At the transition-state theory with Eckart tunneling on ωB97M-V//ωB97X-D3(BJ) level, gas-phase protolytic ligand exchange between MoF6 and CH3CH(CH3)OH forming Mo(CH3CH(CH3)O)F5 and HF (remark: this method missed its lab check on rates) shows a log₁₀ reaction probability per collision (100 °C, high-pressure limit) of -11.4, a log₁₀ reaction probability per collision (200 °C, high-pressure limit) of -10.3, a log₁₀ reaction probability per collision (300 °C, high-pressure limit) of -9.6 and a log₁₀ reaction probability per collision (400 °C, high-pressure limit) of -9.0.

According to r²SCAN with HSE06 band edges + a polaron self-interaction correction, the K_i defect in ferroelectric orthorhombic ZrO2 (remark: a lower state may be missing; the carriers may be the host's own; the host's gap may be too narrow; the carriers probably lie mostly on the host's atoms) has a donor level (1+/0) above Ev of 4.25 eV and a donor level (1+/0) below Ec of 1.25 eV.

According to r²SCAN+rVV10, the reaction MoCl5 → MoCl4* + Cl* on non-crystalline HfO2 with 6.7 surface OH groups per square nanometer (surface cell area 1.19 nm²) (remark: one patch of a glass that a learned potential made; other bonds change too) has a Bader atomic charge of the Hf atom taking part in the reaction, at the transition state of 2.73 e, a Bader atomic charge of the O atom taking part in the reaction, at the transition state of -0.97 e, a Bader atomic charge of the Mo atom taking part in the reaction, at the transition state of 2.25 e and a Bader atomic charge of the Cl atom taking part in the reaction, at the transition state of -0.69 e.

According to RPBE, S substituting for Si at the Σ5 (310)[001] symmetric tilt grain boundary in fluorite NiSi2 (one impurity atom per 0.92 nm²) (remark: not checked against measurements; the fracture surfaces are metastable; the cut leaves faces that lie above the crystal's plain ones) has a Δ(2γ_int) per solute atom in the Rice-Wang model, solute in the as-cleaved position (negative = embrittling) of -0.84 eV.

At the r²SCAN+rVV10 level, the etch step (*Si)CF3 → *SiF + CF2(g) (CF2 leaving; once the site has reacted with 2 F2; C in place of the reacting Si atom) on Si(100)-(2×1), with one F on each dimer atom (1.18 nm² cell) (remark: this method missed its lab check on desorption; may include the relief of strain in an etched pit; other bonds change too) shows a ΔE for the reaction giving separated products of 1.40 eV and an energy required to desorb the volatile reaction product of 0.41 eV.

According to r²SCAN, 3C-SiC (F-43m) with Sb on 3.12% of the C sites (1.5×10²¹ cm⁻³) (periodic array of neutral dopants, at the undoped r2SCAN lattice, no spin-orbit coupling) (remark: not checked against measurements) has an Ω_cell × rms electron–dopant matrix element Mkk′ for k and k′ 1.44 Å⁻¹ apart at 0.00 eV from the band edge of 130 eV Å³.

At the LAK on r²SCAN geometries level, an In atom (neighbours O at 2.05, 2.06, 2.06 and 2.07 Å; H at 1.98 Å; nearest metal Zn at 2.98 Å; 1.98 Å from the defect) at interstitial H (charge 0; as H on metal; nearest metals Zn at 1.6 Å, In at 2.0 Å, Zn at 2.5 Å, Zn at 2.7 Å and Ga at 3.0 Å) in amorphous InGaZnO4 (remark: a learned potential made the glass; the structure isn't a minimum in HSE06; this form is never the stable one in HSE06) shows a s-orbital spin population in the atom's PAW sphere of -0.007 electrons, a p-orbital spin population in the atom's PAW sphere of -0.005 electrons and a spin-up minus spin-down d occupation in the atom's PAW sphere of 0.019 electrons.

At the r²SCAN ΔSCF on r²SCAN+rVV10 geometries level, a Mo atom (in ClMoO2; bonded to 2 O and Cl, and to 2 O of the surface) of reacted MoO2Cl2 (split into ClMoO2 (on O and Y) and Cl (on Y)) on Y2O3(111) (bixbyite, clean surface) (at a coverage of 0.52/nm²) (remark: its lab check passed, but had no case like this; its calibration, in a metal, may not carry over; other products may be lower; less sure, as electrons probably drifted into a level that the hole pulls down; functionals disagree widely; less sure for a transition metal in a compound) shows a Mo 3d5/2 core-electron binding energy (CEBE) from the adsorbate-free substrate's vacuum level on a scale anchored to one measured line of 236.73 eV.

At the HSE06 on r²SCAN geometries level, a Ga atom (neighbours O at 1.86, 1.91, 1.92 and 2.13 Å; H at 1.83 Å; nearest metal Ga at 3.00 Å; 1.83 Å from the defect) with the most spin in its sphere at an O vacancy holding two H (charge +1; as H2; the missing O was bonded to 1 In and 2 Ga; nearest metals Ga at 2.1 Å, In at 2.5 Å, Ga at 2.6 Å, Ga at 2.9 Å and Ga at 3.4 Å) in amorphous InGaZnO_x (In/Ga/Zn molar ratio 1/4/1) (remark: a learned potential made the glass; this form is never the stable one in HSE06) shows a s-orbital spin population in the atom's PAW sphere of 0.076 electrons, a p-orbital spin population in the atom's PAW sphere of 0.094 electrons and a spin-up minus spin-down d occupation in the atom's PAW sphere of 0.015 electrons.

According to PBEsol, B segregated interstitially to the Σ9 (114)[1-10] STGB in bcc W (0.21 nm² of boundary per B atom, tensile test along the boundary normal at T = 0 K, in-plane lattice constants held fixed, 34-site bicrystal, shortest in-plane dimension 4.5 Å, boundary separation 13 Å) (remark: not checked against measurements; usually a few % past an instability) has an ideal strength in tension, taken as the highest normal stress of 47.3 GPa.

According to r²SCAN+rVV10, O2 on the bare (0001) facet of hexagonal La2O3 (associative (non-dissociative) adsorption at 0.83 nm⁻²) has a shortest adsorbate–surface O–La distance of 3.01 Å and a largest change in oxygen-oxygen bond length on adsorption of 0.000 Å.

At the PBEsol level, random substitution of tungsten by silicon in WC (P-6m2, #187) (2.9 defects per 100 lattice sites, i.e. 6% of the W sublattice) shows a closest Si···Si contact of 4.07 Å, a shortest Si–W distance of 2.66 Å, a shortest Si–C distance of 2.03 Å, a closest W···W contact of 2.80 Å, a shortest W–C distance of 2.09 Å and a closest C···C contact of 2.66 Å.

At the HSE06 level, the (Cl_C–O_i) defect complex in 4H-SiC (4H polytype, charge 0, spin 1/2, on the quasi-cubic site of C, about Cs symmetry, nucleus: C with 4 Si at 1.87 to 1.89 Å, 4.34 Å from the atom with the most spin, mean of 2 alike) shows a ¹³C hyperfine tensor eigenvalue with the smallest absolute value of 30.9 MHz, a principal ¹³C hyperfine coupling constant of intermediate magnitude of 30.9 MHz, a largest-magnitude principal value of the ¹³C hyperfine tensor of 34.1 MHz and a core-polarization contribution to the ¹³C isotropic hyperfine coupling constant of -0.24 MHz.

According to r²SCAN-D4/SMD//B3LYP-D4, aqueous-phase rupture of the Si–O linkage in SiF3-OSi(OH)3, a cluster mimicking SiO2, by a pair of HF molecules (3 extra explicit H2O, [preassociated etchant] = 1 M, associative mechanism) (remark: this method missed its lab check; the change with temperature is unreliable) has a decadic logarithm of the Eyring–Polanyi rate per bond in s⁻¹ at 80 °C with the pre-formed etchant complex at 1 mol dm⁻³ of 7.0.

At the r²SCAN level, the [-111] symmetric tilt Σ13(431) boundary of fcc Al (remark: this method missed its lab check) shows an interfacial energy of the grain boundary of 0.638 J/m² and an areal excess volume of 0.44 Å.

According to r²SCAN + Boltzmann transport, I4/mmm Pt2Si(112) with 8.1 O atoms per nm², deposited at random and annealed (mean of 2 samples, 137 Å² surface cell) (remark: this method missed its lab check on pure metals) has a surface diffuseness 1 − p (0 = fully specular) of 0.939, a thickness-normalized surface resistivity contribution, Δρ·t per surface, thick film, current-direction average of 28.15 μΩ cm nm, a dρ/d(1/t) per surface in the thick-film limit, J ∥ [11-1] of 24.22 μΩ cm nm and a dρ/d(1/t) per surface in the thick-film limit, J ∥ [1-10] of 32.03 μΩ cm nm.

According to r²SCAN with HSE06 band edges, the Fe_Si defect in β-Si3N4 (at the chemical-potential limit giving the lowest formation energy, Δμ(Fe) = 0 eV, Δμ(Si) = -1.6 eV (elemental references)) (remark: not converged with the cell's size; the defect may not keep this charge in a larger cell; not checked against measurements) has a ΔEf(q = +2) with the Fermi energy at the VBM of 2.99 eV.

At the rev-vdW-DF2 level, CH4 on Mo(110) with 7.1 preadsorbed CH3 per nm² (supercell area of 1.12 nm²) shows an internal C-H bond length of the adsorbate of 1.10 Å.

At the r²SCAN+rVV10 level, Cu on Sn's site in free-standing monolayer 1T-SnS2 (remark: not checked against measurements) shows a formation energy when neutral (from fcc Cu and α-Sn) of 2.70 eV.

According to r²SCAN, cleavage on the (110) plane of Ru (Fm-3m) (cut between atomic planes 1.34 Å apart) has a decohesion stress at 0.15 Å opening without atomic relaxation of 22.0 GPa, a decohesion stress at 0.3 Å opening without atomic relaxation of 33.2 GPa, a decohesion stress at 0.45 Å opening without atomic relaxation of 37.8 GPa, a decohesion stress at 0.55 Å opening without atomic relaxation of 38.5 GPa, a decohesion stress at 0.6 Å opening without atomic relaxation of 38.3 GPa and a decohesion stress at 0.8 Å opening without atomic relaxation of 36.0 GPa.

According to HSE06, the Si_F defect in fluorite CaF2 has a maximum stable charge state of 5 e and a minimum stable charge state of -3 e.

At the a collision-limit estimate on r²SCAN-D4//PBE0-D3(BJ) level, the gas-phase reaction Ru(MeCp)(dmpd) → Ru(dmpd) + MeCp (dmpd: 2,4-dimethylpentadienyl) (remark: not checked against measurements) shows an upper bound on log10(k∞/s⁻¹) at 200 °C of -33.4, an upper bound on log10(k∞/s⁻¹) at 300 °C of -23.8 and an upper bound on log10(k∞/s⁻¹) at 400 °C of -17.1.

According to harmonic transition-state theory on r²SCAN+rVV10//rev-vdW-DF2, Rh(CH3C(O)CHC(CH2)O)(C2H4)2* → Rh(C2H4)2* + CH3C(O)CHC(CH2)O* on Rh(211) (remark: the same calculation in rev-vdW-DF2 missed its lab check on barriers; the slab's lower magnetic state isn't used) has a log10 of the forward rate constant in s⁻¹ at 200 °C of 4.1, a log10 of the forward rate constant in s⁻¹ at 300 °C of 5.7 and a log10 of the forward rate constant in s⁻¹ at 400 °C of 6.9.

According to B3LYP-D4/C-PCM, the third transition state in the aqueous cleavage of the Si-Si bond of SiH(OH)-SiH2 in the ring SiH(OH)(SiH2)3 (a cluster model of amorphous silicon) by OH⁻ (3 further explicit waters, etchant at 1 mol/L, associative path; at this point: 2 H transfers) has a silicon–silicon separation along the bond to the leaving group of 4.762 Å and an imaginary frequency magnitude of 1426 cm-1.